First-principles data

Compound; Space group; Case; Method; Result
cubic NaMgIrH₆; P-43m, cubic; Ir-193 Moessbauer spectrometry; r2SCAN; Ir Mössbauer isomer shift with respect to iridium metal 0.61 mm/s
rhombohedral CaInF₃; R3m, rhombohedral; -; HSE06; computed electronic band gap 3.95 eV
cubic Ba₄Au; Pm-3m, cubic; -; r2SCAN; cell volume per atom 56.7 Å³ per atom
PaBrCl4; Pnnm; -; r2SCAN+rVV10 shifted to the HSE06 gap; "refractive index at 589 nm for light polarized along a 1.87; RI at 589 nm (along b) 1.87; c-axis refractive index at 589 nm 1.84"
NaLiGe2F6; C2/c; -; r2SCAN; "Na-site Vzz 1.60 ×10²¹ V/m²; electric field gradient asymmetry η at the sodium nucleus 0.01; modulus of the sodium nuclear quadrupole coupling e²Qq/h 4.03 MHz; highest NQR transition frequency for Na 2.01 MHz; Li-site Vzz -0.077 ×10²¹ V/m²; electric field gradient asymmetry η at the lithium nucleus 0.90"
Pt9InSb2; P4/mmm; -; r2SCAN; "modulus of the antimony nuclear quadrupole coupling e²Qq/h 12.6 MHz; highest NQR transition frequency for Sb 3.79 MHz"
orthorhombic MgZrInGa; Pmmm, orthorhombic; -; r2SCAN; "ε2^inter(0.5 eV) 17; ε2^inter(0.75 eV) 18; ε2^inter(1 eV) 17; ε2^inter(1.25 eV) 15; ε2^inter(1.5 eV) 17; ε2^inter(2 eV) 24"
hexagonal PaIrAl; P-62m, hexagonal; -; r2SCAN; "Al-site Vzz -1.35 ×10²¹ V/m²; electric field gradient asymmetry η at the aluminum nucleus 0.38; modulus of the aluminum nuclear quadrupole coupling e²Qq/h 4.79 MHz; highest NQR transition frequency for Al 1.40 MHz"